First-principles data

* AlBP2 (Pmn21), (100) surface, 15.5 Å film: hybrid DFT (HSE06) IP 5.52 eV
* LuCuO2 (R-3m), (11-20) surface, 6.8 Å film: DFT (r2SCAN) electron affinity (EA) 1.97 eV
* orthorhombic Sr<sub>2</sub>Ag<sub>3</sub>ZnAl<sub>4</sub> (C222, orthorhombic), substitutional gold on the silver site (Au<sub>Ag</sub>) (4-fold site), site fraction 1/9: hybrid DFT (HSE06) D(E) averaged from about 0.4 eV below to about 0.4 eV above E<sub>F</sub> 0.384 states/eV per atom
* monoclinic Co<sub>2</sub>P<sub>2</sub>O<sub>7</sub> (P2<sub>1</sub>/c, monoclinic): MS-PBEl (remark: not the ground state) calculated energy gap 2.06 eV
* monoclinic Au<sub>3</sub>Ag<sub>2</sub>In<sub>3</sub> (C2/m, monoclinic): WC D(E) averaged from about 0.4 eV below to about 0.4 eV above E<sub>F</sub> 0.300 states/eV per atom
* LiCaCoH<sub>6</sub>, (110) film, approximately 9 Å thick, with F on the outermost H sites: PBEsol+DMFT calculated energy gap 1.59 eV
* Ca3SnO (P4/mmm): hybrid DFT (HSE06) calculated energy gap 0.41 eV
* Ag4Zn2Sn2S2Te5I (P1), close pair: DFT (r2SCAN) lattice parameter along the a axis 8.770 Å, lattice parameter b 11.59 Å, cell parameter along the c axis 11.45 Å, shortest I–I distance 3.857 Å
* rock-salt ScS, substitutional selenium on the sulfur site (Se<sub>S</sub>), 3.7% Se doping: DFT (r2SCAN) (remark: doubtful: the k-mesh, or the interpolation on it, may be too coarse) doped-site bond distance d<sub>avg</sub>, averaged over the 6 nearest neighbours 2.708 Å
* orthorhombic In<sub>2</sub>Ga<sub>2</sub>NAs<sub>3</sub> (Pmm2, orthorhombic): DFT (r2SCAN) average volume per atom 22.0 Å^3/atom
* La3CoGa3Ge2 (P-62m): MACE-MPA-0 (machine-learned potential) (remark: without LO-TO splitting) highest phonon wavenumber at q = 0 (without LO–TO splitting) 168 cm⁻¹
* rhombohedral Hf<sub>3</sub>Zr<sub>2</sub>CN<sub>4</sub> (R3m, rhombohedral), neutral carbon on the nitrogen site (C<sub>N</sub>) (site 2 of 4), pure-element reservoirs, 30-atom supercell: DFT (PBEsol) formation energy 1.72 eV
* tetragonal La<sub>5</sub>YAg<sub>4</sub>(101) (P4/mmm, tetragonal), 11.0-Å-thick slab: DFT (r2SCAN) D(E) averaged from about 0.2 eV below to about 0.2 eV above E<sub>F</sub> 1.114 states/eV per atom
* rhombohedral K<sub>2</sub>FeRuO<sub>6</sub> (R3m, rhombohedral): DFT (PBEsol) (remark: doubtful: the cell and its end members may not have kept one structure) alloy formation enthalpy from the R-3m parent compounds KRuO<sub>3</sub> and KFeO<sub>3</sub> -28.46 meV/atom
* Pt4Cu5Ge (P-1): PET-OMat-S (machine-learned potential) bulk modulus K 179 GPa
* tetragonal NbCo<sub>4</sub>Al<sub>5</sub> (P4/mmm, tetragonal): AM05 D(E) averaged from about 0.4 eV below to about 0.4 eV above E<sub>F</sub> 0.527 states/eV per atom
* orthorhombic OsGa<sub>2</sub>(001) (Fddd, orthorhombic), 10.9-Å-thick slab: TASK work function Φ 4.33 eV
* Ga3TeSeS (Cm, #8), sheet, 1 layer: HSE06+D3 calculated minimum direct band gap 2.334 eV
* tetragonal Sr<sub>2</sub>GeO<sub>4</sub> (I4/mmm, tetragonal): hybrid DFT (HSE06) calculated largest energy gap near the Fermi level 4.663 eV, calculated gap between the highest occupied and lowest unoccupied levels 4.663 eV
* tetragonal Ca<sub>2</sub>CoIn<sub>8</sub> (P4/mmm, tetragonal), neutral vacant calcium site (Va<sub>Ca</sub>), pure-element reservoirs, 33-atom supercell: DFT (PBEsol) formation energy 1.96 eV
* In2BiSbTe4 (P2/m), neutral Bi vacancy, 32-atom cell, from the pure elements: PET-OMat-S (machine-learned potential) formation energy 0.56 eV
* gamma-Nb<sub>5</sub>Si<sub>3</sub>, substitutional scandium on the niobium site (Sc<sub>Nb</sub>) (8-fold site), site fraction 1/20: PET-OMat-S (machine-learned potential) substitutional energy 0.02 eV
* monoclinic Zr<sub>3</sub>Se<sub>4</sub>Te<sub>2</sub> (C2/m, monoclinic), sheet, layer count 1: r2SCAN+D3(BJ) electron affinity (EA) 5.02 eV
* tetragonal ScZrN<sub>2</sub> (P4/mmm, tetragonal): DFT (r2SCAN) D(E) averaged from about 0.4 eV below to about 0.4 eV above E<sub>F</sub> 0.218 states/eV per atom
* calcium-intercalated graphite (CaC<sub>6</sub>): r2SCAN+D3(BJ) D(E) averaged from about 0.2 eV below to about 0.2 eV above E<sub>F</sub> 0.189 states/eV per atom
* rhombohedral HgZn<sub>3</sub>S<sub>3</sub>Se(11-20) (R3m, rhombohedral), 9.8-Å-thick slab: BEEF-vdW (remark: doubtful: it includes the strain energy of another functional's geometry) surface energy per unit area 0.32 J m⁻²
* monoclinic Hf<sub>2</sub>VSnSe<sub>8</sub> (P2/m, monoclinic), sheet, layer count 2: rVV10 (remark: not the ground state) net magnetization 0.05 μB per atom
* tetragonal Mg<sub>4</sub>PdAl(100) (I422, tetragonal), 10.1-Å-thick slab: DFT (PBEsol) work function Φ 3.59 eV
* Mg<sub>5</sub>TiIr<sub>6</sub>, (001) film, roughly 13 Å in thickness, corresponding to a {110} face of the cubic parent: DFT (r2SCAN) D(E) averaged from about 0.2 eV below to about 0.2 eV above E<sub>F</sub> 0.437 states/eV per atom
* Zr2Zn3 (Cmcm), (001) surface, 4.2 Å film: DFT (r2SCAN) average nearest-neighbor distance 2.736 Å, z<sub>max</sub> − z<sub>min</sub> of the slab's atomic positions 3.102 Å, shortest interatomic distance 2.703 Å
* tetragonal Ba<sub>2</sub>TiRuO<sub>6</sub> (P4/mmm, tetragonal): hybrid DFT (HSE06) D(E) averaged from about 0.4 eV below to about 0.4 eV above E<sub>F</sub> 0.302 states/eV per atom
* rhombohedral ordered BaSe<sub>0.5</sub>Te<sub>0.5</sub>(11-20) (R-3m, rhombohedral), 14.3-Å-thick slab: PBEsol+D3 IP 3.68 eV